vdW-DF2 gives acetic acid adsorbed on clean Pt(111) (molecular adsorbate, areal density 0.94 nm⁻²) a shortest bond from adsorbate O to surface Pt of 2.36 Å.